Q: What does MACE-MPA-0 (machine-learned potential) give for TiNbWCu (Pmmm)?
A: The lowest Γ-point phonon frequency excluding acoustic modes (imaginary reported as negative) is 103.5 cm⁻¹.

Q: What does SOGGA give for LaScNi2Al2 (P-3m1)?
A: The atomic volume is 18 Å³ per atom.